| crystal | space group | system | method | remark | formation energy [eV] |
|---|---|---|---|---|---|
| monoclinic Ta$_3$BaO$_6$ | Cm, monoclinic | neutral tantalum self-interstitial ($\mathrm{Ta_{i}}$), vs. pure elements, 30 atoms/cell | r²SCAN | doubtful: it includes the strain energy of another functional's geometry | 4.2 |
| In3GaN4 | P-43m | neutral In vacancy, 32-atom cell, from the pure elements | GGA-PBEsol | - | 6.2 |
| monoclinic Zn$_4$MgS$_4$Se | Cm, monoclinic | neutral zinc vacancy (VZn) (site 1 of 4), vs. pure elements, 30 atoms/cell | LDA | doubtful: it includes the strain energy of another functional's geometry | 3.3 |
| rhombohedral Zr$_3$Ge$_3$N$_8$ | R3, rhombohedral | neutral nitrogen vacancy (VN) (next to 3 Ge), vs. pure elements, 28 atoms/cell | PET-OMat-S (machine-learned potential) | - | 1.9 |
| Hf3ZrO8 | I-42m | neutral O vacancy (next to 1 Hf and 1 Zr), 24-atom cell, from the pure elements | SevenNet-l3i5+D3(BJ) (machine-learned potential) | - | 6.3 |
| rhombohedral AlGaSb$_2$ | R3m, rhombohedral | neutral gallium-on-antimony antisite (GaSb) (next to 3 Al and 1 Ga), vs. pure elements, 28 atoms/cell | GGA-PBE | - | 1.7 |
| rhombohedral Mg$_2$GeSiO$_6$ | R3, rhombohedral | neutral magnesium-on-germanium antisite (MgGe), vs. pure elements, 40 atoms/cell | SevenNet-l3i5 (machine-learned potential) | - | 1.8 |
| trigonal AlGa$_2$P$_3$ | P3m1, trigonal | neutral aluminum vacancy (VAl), vs. pure elements, 24 atoms/cell | PET-OMat-S (machine-learned potential) | - | 4.7 |